HgVO3 [P-1] / rev-vdW-DF2 (remark: doubtful) / mean nearest-neighbour (NN) separation for mercury 2.153 angstrom
TiPt3SSe7 [Cm], neutral missing platinum atom (site 2 of 3), 24-atom host supercell, chemical potentials taken from the elemental phases / optB88-vdW (remark: doubtful: it includes the strain energy of another functional's geometry) / ΔEf 2.62 eV